Computed values

PET-OMat-S (machine-learned potential) gives ordered PdGe₀.₅Si₀.₅ in Pmc2₁, No. 26 an average volume per atom of 16 Å³/atom.

RPBE predicts that ordered ZnS₀.₆Se₀.₄ in R3m, No. 160 has a computed E_gap of 1.8 eV.